First-principles data

| compound | space group | functional | result |
|---|---|---|---|
| Hf15CdSi16 | #8 | r2SCAN | density 9.86 g/cm³; energy above competing phases 68 meV/atom; cohesive energy 6.09 eV/atom; states at Fermi level 0.28 per eV per atom |
| CaCuSb | P63/mmc | r2SCAN | formation energy -0.79 eV per atom |